With r2SCAN on r2SCAN+rVV10 geometries, we obtain for a surface Ir atom (bonded to H and 9 Ir, and to Al of the adsorbate; 1.1 Å below the adsorbate-free surface's top heavy atom) beside reacted AlHMe2 (split into CH3Al (on Ir and O), H (on Ir) and CH3 (on O)) on Ir(111), with a quarter layer of O in fcc hollows (2×2) (coverage 0.98 per nm²) (remark: other products may be lower) a Bader charge on Ir in the ground state of -0.25 e and a Q_Bader of Ir (final state, incl. core-hole charge) of -0.38 e.

Calculations on the gas-phase dissociation GeCl3(acac)⁺ (rearranged) → GeCl2(acac)⁺ + Cl (acac: acetylacetonato) with ωB97M-V//ωB97X-D3(BJ) (remark: not checked against measurements) yield a D(0 K) of 0.46 eV.

Calculations on AlCl3 adsorbed on AlN(10-10) carrying a single OH on every top-layer Al and a single H on every top-layer N (intact molecule, surface coverage 1.08 nm^-2) with r2SCAN+rVV10 (remark: the surface is metastable, as it has a lower form; a bond of the surface opens) yield a surface preparation energy (distortion to the adsorption geometry) of 2.72 eV, an E_def(adsorbate) of 0.86 eV, an adsorbate-surface interaction energy E_int at the adsorbed geometry of -5.87 eV, a nonlocal dispersion contribution to the adsorption energy of -0.33 eV, a zero-point energy change upon adsorption (ΔZPE) of 0.04 eV and an ω_max of the adsorbate (harmonic) of 999 1/cm.

Calculations on iron at the indium position (Fe_In) in bixbyite indium oxide (charge +2, spin 3/2, on the In site with 6 O at a mean 2.18 Å, about S6 symmetry, nucleus: Fe with 6 O at 1.91 Å, part of the defect and with the most spin) with HSE06 hybrid DFT (remark: transition-metal guests' couplings missed their lab check; the orbital term is left out, and may be large) yield a smallest-magnitude eigenvalue of the iron-57 hyperfine A-tensor of -13.2 MHz, a ⁵⁷Fe principal HFCC (middle of the three by magnitude) of -14.8 MHz, a largest-magnitude principal value of the ⁵⁷Fe hyperfine tensor of -14.8 MHz and a core-polarization contribution to the ⁵⁷Fe isotropic hyperfine coupling constant of -37.5 MHz.

Calculations on interstitial Re in amorphous WN (optimized from starting points in the largest free-volume pockets, avg. over sites) with PBEsol on r2SCAN geometries (remark: not checked against measurements; a learned potential made the glass; the glass settled further at some sites) yield a solution energy relative to bulk Re of 0.51 eV.

Calculations on P on O's site in wurtzite ZnO (P63mc) (neutral, 1 unpaired electron) with r2SCAN meta-GGA yield a P self-force constant along the softest principal axis of 10.9 eV/Å², an on-site force constant of P along the intermediate principal axis of 12.8 eV/Å² and an on-site force constant of P along the stiffest direction of 13.3 eV/Å².

With ωB97M-V//PBE0-D3(BJ), we obtain for the gas-phase reaction InMe2(dmp) + H2O → InMe(OH)(dmp) + CH4 (dmp: 3-dimethylaminopropyl) (remark: not checked against measurements; the barrier from the reactants' complex may be much higher) a one-step barrier height in enthalpy at 298 K with respect to the free reactants of 65.1 kJ mol⁻¹, a Δ‡G (one step, 298 K, 1 bar, from separated reactants) of 110 kJ mol⁻¹, a Δ‡G (one step, 500 K, 1 bar, from separated reactants) of 141 kJ mol⁻¹ and a Δ‡G (one step, 700 K, 1 bar, from separated reactants) of 172 kJ mol⁻¹.

With RPBE//rev-vdW-DF2, we obtain for the reaction cyclo[CH2CH2CH2CH2CH2]* → cyclo[CH2CH2CH2CH2CH]* + H* on Co/Si-terminated CoSi(100) (remark: the reactant is unbound in this method, so this means little) an activation barrier relative to the adsorbed reactant of 0.85 eV.

Calculations on gaseous NbCl2 (name: niobium dichloride) with ωB97M-V//ωB97X-D3(BJ) (remark: the doublet is spin-contaminated, so the true gap may differ much) yield a ΔEel(quartet → doublet) of 0.52 eV.

Calculations on a Zn atom (bonded to 3 O; to 4 O without the defect; 2.71 Å from the defect) at interstitial H (charge -1; as a hydroxyl; nearest metals In at 2.5 Å, In at 2.7 Å, Zn at 2.7 Å, In at 2.8 Å and Ga at 3.0 Å) in amorphous InGaZnO_x (In/Ga/Zn molar ratio 2/1/1) with LAK on r2SCAN geometries (remark: such values missed their lab check; a learned potential made the glass; metals trap two of the electrons, and in HSE06 such forms are almost never as stable as charge +1; includes a lasting rearrangement of the glass) yield a C_Q (e²qQ/h) of ⁶⁷Zn of 47.0 MHz.

With RPBE//rev-vdW-DF2, we obtain for the reaction Al(dmap)(CH3)2* → Al(dmap)(CH3)* + CH3* on Cu(111) (dmap: 1-dimethylamino-2-propoxide) (remark: this method puts whole depositions too far uphill) a ΔEr (each adsorbed species calculated separately) of 0.33 eV.

Calculations on the electron-induced ion-pair dissociation of gaseous TiF2(NH3) into NH3⁺ and TiF2⁻ with ωB97M-V//ωB97X-D3(BJ) (remark: not checked against measurements) yield a 0 K thermochemical threshold energy of 10.25 eV.

With r2SCAN on r2SCAN+rVV10 geometries, we obtain for intact adsorbed SiMe2(NMe2)2 on clean RuAl(110) surface (areal coverage of 1.00 per square nanometer) an adsorbate-modified work function of 3.13 eV.

With r2SCAN+rVV10, we obtain for the reaction Ru(PhEt)(Et-chd) → Ru(PhEt)* + Et-chd (Ru(PhEt)(Et-chd) = (1-ethyl-1,4-cyclohexadiene)(ethylbenzene)ruthenium) on a-Si3N4 surface bearing 4.3 NH2 groups and 4.3 NH groups per nm² (1.16 nm² supercell) (remark: not checked against measurements; its edge-sharing tetrahedra may be unusually reactive; one patch of a glass that a learned potential made; the slab has a lower form) a reaction energy to the adsorbed products, relative to the separated reactants of 1.05 eV, a reaction energy from the separated reactants to the separated products of 1.61 eV and an energy required to desorb the gaseous product of 0.56 eV.

Calculations on a-InGaZnO4:O_i (at a site where it rests at charge 0 as a peroxide ion, with O bonded to In at 2.22 Å, and O bonded to Ga at 1.92 Å, Ga at 2.08 Å, In at 2.39 Å) with HSE06 hybrid DFT (remark: a learned potential made the glass; not checked against measurements, and a related check on crystals missed; a single hole may be bound too weakly; one site in one model; includes a lasting rearrangement of the glass) yield an effective U parameter (correlation energy) of -0.25 eV.

With HSE06-D3(BJ)//r2SCAN+rVV10, we obtain for the etch step (*O)3Si(OH) + HF(g) + NH3(g) → (*O)2SiF(OH) + *OH + NH3(g) (HF breaking the Si-O back bond, with NH3 as the proton's relay) on amorphous SiO2 surface bearing 4.1 OH per square nanometre (Si site, starting Si-O bonds (Å): 1.60, 1.63, 1.64, 1.64, cell 1.45 nm²) (remark: r2SCAN+rVV10 missed its lab check on barriers; a better way to the gas may need less; a higher saddle may lie on the way; one patch of a glass that a learned potential made; one site of one small amorphous model; the saddle covers only a later part of the step; the surface is metastable, as it has a lower form) a highest overall barrier between any state and a later state, with the desorption step counted of 1.01 eV.

With r2SCAN+rVV10, we obtain for one Mn atom on a free-standing 1H-WSe2 monolayer with an Se tetravacancy, two adjacent sites vacant in both the top and bottom faces (remark: this method missed its lab check) an E_ads at the most favorable site, referenced to the isolated atom, positive for binding of 3.24 eV, a saddle-point energy for permeation relative to the free atom of -1.87 eV, an adsorption energy at the most stable site relative to bulk Mn, negative if more stable than the bulk of 0.21 eV, an energy relative to bulk Mn at the transition state for passing through of 1.59 eV, an energy at the global minimum site vs. adatom on the pristine sheet of -2.73 eV and an energy difference between the penetration transition state and an adatom on the pristine sheet, positive if the transition state is higher of -1.36 eV.

With HSE06 (partly with r2SCAN force constants) + T-matrix and Boltzmann transport, we obtain for boron at the aluminum position (B_Al) in zincblende aluminum antimonide (uncharged) (remark: the same calculation in r2SCAN missed its lab check) a lattice thermal conductivity (LTC) with 1 × 10^17 defects/cm^3 at T = 300 K of 68.5 W/m·K, a phonon heat conductivity for 1 × 10¹⁸ defects per cubic centimetre at 300 K of 67.3 W/m·K, a κL at 300 K with 1 × 10¹⁹ defects/cm³ of 59.2 W/m·K, a κL at 300 K with 1 × 10²⁰ defects/cm³ of 36.7 W/m·K and a lattice thermal conductivity (LTC) with 1 × 10^21 defects/cm^3 at T = 300 K of 16.4 W/m·K.

Calculations on Hf9Ni11 (I4/m) (geometry optimized at the r²SCAN level) with PBEsol + Boltzmann transport with a constant relaxation time (remark: the same calculation in r2SCAN missed its lab check on Hall coefficients for a constant mean free path) yield a low-field Hall coefficient R0 for H ∥ a at T = 295 K of 2.15 ×10⁻¹⁰ m³/C, an ordinary Hall resistivity per unit field ρH/B at 295 K for weak B along c (negative for electron-like conduction) of 7.33 ×10⁻¹⁰ m³/C and a directional mean of the ordinary Hall coefficient for ωcτ ≪ 1 at 295 K (RH < 0 for electrons) of 3.88 ×10⁻¹⁰ m³/C.

With r2SCAN+rVV10, we obtain for the tetragonal (P42/nmc) phase of Hf0.5Zr0.5O2 doped with Sc on 6.25% of cation sites, with 1.56% of the O sites vacant for charge compensation (σ = 0, single SQS configuration, Hf15Zr15Sc2O63) (remark: this method missed its lab check; functionals disagree widely) a direction-averaged clamped-strain static permittivity of 57.0, a smallest eigenvalue of the static εr tensor at zero strain change of 19.1, an intermediate principal component of the static permittivity tensor (clamped) of 68.9 and a highest principal static k value at fixed strain of 83.1.

Calculations on the reaction Mo(N(CH3)2)4* → Mo(CH3NCH2)(N(CH3)2)3* + H* on Mo(110) precovered with 14.3 Si per nm² (1.75 nm² cell) with RPBE//rev-vdW-DF2 (remark: includes a transfer of charge that depends on the cell, and is probably overstated) yield an activation barrier relative to the adsorbed reactant of 0.86 eV.

With HSE06 hybrid DFT, we obtain for La-doped m-ZrO2 (P21/c, 6.25% cation substitution, charge-compensating vacancies at 1.56% of O sites, dopants sequentially filling neighboring cation planes normal to the polar-phase b axis) (Zr30La2O63 supercell, zero stress) (remark: not checked against measurements) an orientationally averaged ε∞ of 4.48.

Calculations on electron-impact ion-pair formation from gas-phase Mo(O)HCl giving MoOCl⁺ and H⁻ with PBE0-D3(BJ)//ωB97X-D3(BJ) (remark: not checked against measurements) yield a 0 K thermochemical threshold energy of 10.55 eV.

With harmonic transition-state theory on optB88-vdW//rev-vdW-DF2, we obtain for the reaction Ru(C6H6)(chd)* → Ru(C6H6)* + chd* on Ru/Si-terminated CsCl-type RuSi(110) (chd: 1,3-cyclohexadiene) (remark: the same calculation in rev-vdW-DF2 missed its lab check on barriers; only an estimate, as no saddle converged) a lg(k_fwd/s⁻¹) at 200 °C of -16.8, a lg(k_fwd/s⁻¹) at 300 °C of -11.4, a lg(k_fwd/s⁻¹) at 400 °C of -7.6, a log10 of the reverse reaction rate per site in s⁻¹ at unit coverages and 300 °C of -27.8 and a log10 of the reaction probability per incident gas molecule at 300 °C of -21.3.

Calculations on interstitial Hf (charge 0; 1.1 Å into the amorphous SiO2 from the interface; nearest its centre are Hf at 0.0 Å, O at 2.0 Å and O at 2.0 Å) in a stack of HfO2 (monoclinic, (001) orientation) on SiO2 (amorphous) with PBEsol on HSE06 geometries (remark: atoms' shifts narrowly missed their lab check; one small model of the interface; includes a wider rearrangement of the stack; atoms move off their sites) yield a defect-induced initial-state Si 2p core-level shift for one atom 3.4 Å from the defect center of -1.22 eV, a defect-induced initial-state Hf 4f binding-energy shift for one atom 3.4 Å from the defect center (lower-valued of 2 site types at that distance) of -0.16 eV, an average initial-state Hf 4f BE shift due to the defect for the 2 atoms in the higher-valued of 2 groups 3.4 Å from its center of -0.07 eV, a defect-induced initial-state Si 2p core-level shift for one atom 3.5 Å from the defect center of -0.20 eV, a defect-induced initial-state O 1s core-level shift for one atom 3.5 Å from the defect center of -0.30 eV and a defect-induced initial-state Si 2p core-level shift for one atom 3.6 Å from the defect center of -0.71 eV.

Calculations on the product complex of the gas-phase silylation Ru(Me-amd)2(CO)2 + SiH4 → Ru(Me-amd)(SiH3)(CO)2 + HMe-amd (singlet; HMe-amd: N,N'-dimethylacetamidine, Me-amd: N,N'-dimethylacetamidinate) with ωB97X-D3(BJ) yield a relative entropy at 298 K and 1 bar (vs. separated reactants) of -161.2 J/(mol K) and a Hirshfeld group charge Q of the atoms originating from the first reactant of 0.12 e.

With r2SCAN-D4//ωB97X-D3(BJ), we obtain for gaseous GaMe(NH2)2 (name: diamido(methyl)gallium) (remark: not checked against measurements; the ion is at best metastable) an AEA of -0.18 eV and an anion VDE of 0.37 eV.

Calculations on the gas-phase ion-pair formation e⁻ + CH3C≡CH → CH3CC⁺ (rearranged) + H⁻ + e⁻ (parent molecule: propyne) with CCSD(T)//ωB97X-D3(BJ) (remark: not checked against measurements) yield a 0 K thermochemical threshold energy of 13.62 eV.

Calculations on H2O on hydroxylated monoclinic HfO2(001) with 7.6 bridging OH per nm² (intact molecule, surface coverage 0.95 nm^-2) with r2SCAN+rVV10 yield a surface preparation energy (distortion to the adsorption geometry) of 0.36 eV, an E_def(adsorbate) of 0.02 eV, an adsorbate-surface interaction energy E_int at the adsorbed geometry of -1.39 eV, a nonlocal dispersion contribution to the adsorption energy of -0.16 eV, a zero-point energy change upon adsorption (ΔZPE) of 0.13 eV and an ω_max of the adsorbate (harmonic) of 3633 1/cm.

Calculations on a free-standing brookite TiO2(100) slab with 6 cation layers (indexing cell 9.2 Å × 5.4 Å × 5.1 Å, NH3 uptake of 1 per 28 Å² per side) with HSE06 on r2SCAN+rVV10 geometries (remark: not checked against measurements; sensitive to the arrangement of H; the k-mesh can miss a band edge) yield an electron affinity (EA) based on the bulk conduction band edge, averaged over the top and bottom surfaces of 3.00 eV.

With r2SCAN meta-GGA, we obtain for an O atom (bonded to 4 Zn; 3.29 Å from the defect) at interstitial H (charge +1; as a hydroxyl; nearest metals Zn at 2.5 Å, Zn at 2.5 Å, Zn at 2.6 Å, Zn at 2.7 Å and Ga at 3.2 Å) in amorphous InGaZnO_x (In/Ga/Zn molar ratio 1/1/4) (remark: such values missed their lab check; a learned potential made the glass) a ¹⁷O quadrupolar coupling constant C_Q of -1.48 MHz and a quadrupolar asymmetry parameter ηQ of 0.85.

Calculations on α-PbO2-type TiO2 with 2 Sc and 1 W both substituting for Ti per 8 formula units (minimum-energy configuration among those examined, at zero applied stress) with DFT-LDA (remark: the same calculation in r2SCAN+rVV10 missed its lab check; these methods wrongly put other TiO2 phases below rutile; the α-PbO2-type cell's phonons weren't tested) yield a total energy referenced to the rutile polymorph of -58.8 meV per formula unit.